Computed values

We ran HSE06 ΔSCF on r²SCAN+rVV10 geometries on an N atom (in a molecule with no bond to the surface; bonded to 2 C and W; one of 2 alike) of intact adsorbed W(NtBu)2(NMe2)2 on α-cristobalite SiO2(101) with 2.4 OSiMe3 and 2.4 OH per nm² (coverage 0.61 per nm²) (remark: not checked against measurements; one of several forms of this termination) and found that its core-level N 1s binding-energy shift relative to N bonded to 2 C and W in gaseous W(NtBu)2(NMe2)2 is -0.89 eV.